{"compound": "amorphous InGaZnO4 cooled from the melt at 3 K/ps", "system": "O atom (neighbours Ga at 1.89 Å (which has 5 O), Zn at 2.05 Å (4 O), Zn at 2.10 Å (5 O), In at 2.19 Å (4 O)), defect-free, quenched sample 7", "method": "r2SCAN ΔSCF", "remark": "not checked against measurements; a learned potential made the glass", "O 1s core-level shift (CLS) from the mean O binding energy in the pristine film [eV]": -0.04}